DFT results

With r2SCAN+rVV10, we obtain for tricarbonyl(2,3-dimethylbutadiene)ruthenium adsorbed on a full inhibitor layer of pyridine (bound by pyridine → C5H4N* + ½ H2; 4.5 per nm²), less one molecule per cell, on bare TiN(100) (1.78 nm² cell) (remark: not checked against measurements; its electronic state is in doubt) an adsorption energy for molecular (undissociated) adsorption, negative if favorable of -0.50 eV.
With LDA, we obtain for HfO2 with the monoclinic P21/c structure and dual cation substitution by Si (6.25%) and Ce (6.25%) (0 GPa, Hf28Si2Ce2O64 quasirandom supercell, single configuration) (remark: not checked against measurements) a ⟨ε∞⟩ of 5.02.
With ωB97M-V//ωB97X-D3(BJ), we obtain for the gas-phase dissociation P(O)H2 → PH2 + O (remark: not checked against measurements) a dissociation energy at 0 K of 4.62 eV.
With PBEsol on r2SCAN geometries, we obtain for one impact of a neutral 8 eV He atom on clean (100) surface of tungsten (incident along the normal, on a line that passes 1.41 Å from W at the top and 1.74 Å from W at the top, slab at 0 K, at the moment of the greatest force on the projectile) (remark: not checked against measurements; one trajectory, not a mean) a potential energy with respect to the substrate at rest and the projectile at infinite separation of 6.43 eV.
With r2SCAN, we obtain for the point defect H(i) in monoclinic ZrO2 in P2_1/c (minimum-energy configuration at every charge state) (remark: not checked against measurements) a defect relaxation volume in charge state +1 at EF = E_VBM of -0.6 Å3, a trace of the relaxation volume tensor for q = +1, EF at the CBM of -0.5 Å3, a ∂E^f/∂ε_biax, (001) plane, tensile ε > 0, q = +1, EF = VBM of -31 meV/% and a formation energy strain slope, uniaxial tension ∥ [100], q = +1, EF − E_VBM = 0 of 29 meV/%.
Calculations on an O atom (bonded to 2 In and 2 Zn; 3.76 Å from the defect) at interstitial H (charge +1; as a hydroxyl; nearest metals In at 2.6 Å, In at 2.7 Å, In at 2.7 Å, Zn at 2.9 Å and Ga at 3.0 Å) in non-crystalline In–Ga–Zn oxide with [In]:[Ga]:[Zn] = 3:1:2 with r2SCAN (remark: such values missed their lab check; a learned potential made the glass; the structure isn't a minimum in HSE06) yield a ¹⁷O quadrupolar coupling constant C_Q of 2.43 MHz and an EFG tensor asymmetry of 0.57.
Calculations on C at an interstitial site near the interface between (11-20)-oriented 4H-SiC and its SiO2 overlayer (in a-SiO2, 0.9 Å from interface 1, bonded to 1 C + 2 Si for q = +2 and 1 C + 2 Si for q = -2) with HSE06 (remark: one site in one model) yield a total spin moment in charge state 0 of 0.00 Bohr magnetons, a shortest bond distance from the C atom, to a neighbouring O, charge state 0 of 1.207 Å and a net atomic charge on the C atom from IAO population analysis, charge state 0 of -0.14 e.
Calculations on (Ga + Sb)-doped rutile TiO2 (8-f.u. cell, Ti sites substituted with 1 Ga and 1 Sb) (most stable configuration found, fully relaxed cell, orthorhombic Imm2, parent rutile axes with a ≤ b, monodomain, constant strain, T = 0 K) with r2SCAN+rVV10 with PBEsol's Born charges and ε∞ (remark: this method missed its lab check; the cell is polar, so this may be a frozen ferroelectric's response; undoped rutile TiO2 comes out much too soft) yield a large-signal permittivity along b over ±1 MV/cm of 122, a change in polarization along b on applying 1 MV/cm of 10.74 μC/cm² and an energy-storage density W at E = 1 MV/cm (E ∥ b) of 4.84 J/cm³.
Calculations on F adatom on clean β-Mo2N(001) (coverage of 0.69 nm⁻²) with vdW-DF2 (remark: the same calculation in r2SCAN+rVV10 missed its lab check; the surface is metastable, as it has a lower form; a bond of the surface opens) yield an adsorption energy, negative when adsorption is favourable of -5.33 eV and an E(adsorbate/surface) − E(surface) − ½E(F2) of -4.42 eV.
Calculations on the gas-phase reaction BMe2(acac) → BMe(acac) + Me (acac: acetylacetonato) with ωB97M(2)//PBE0-D3(BJ) (remark: not checked against measurements) yield a BDE_298 of 236.3 kJ/mol.
With HSE06, we obtain for a nearest-neighbor F(C)–N(C) pair in 4H-SiC (4H polytype, charge +1, spin 1/2, on the hexagonal site of C and the quasi-cubic site of C, about C1 symmetry, nucleus: C with 4 Si at 1.88 Å, 4.93 Å from the atom with the most spin) (remark: this charge is never the stable one) a ¹³C Fermi contact term a of 32.0 MHz, a dipolar ¹³C hyperfine coupling constant T (A∥ = a_iso + 2T) of 2.85 MHz, a net spin within the atom's Voronoi cell of 0.033 electrons, a PAW-sphere s spin population of the atom of 0.005 electrons and a site-projected net spin of p character (PAW sphere) of 0.015 electrons.
Calculations on a nearest-neighbor Ge(Si)–Va(N) pair in beta-Si3N4 in P6_3/m (N site surrounded by 3 Si atoms averaging 1.73 Å away, m_tot(q = +1) = 0 μB, m_tot(q = 0) = 1 μB, q = +1 not in its ground-state configuration) with HISS (remark: from an extrapolated curve; such barriers missed their lab check, and real ones can be far lower) yield a classical barrier to electron trapping by the defect in charge state +1, from configuration-coordinate curves of 0.60 eV.